Calculated properties

We ran EAM (force field) on monoclinic MgAl intermetallic (P2/m) and found that its V/N is 19 Å^3/atom.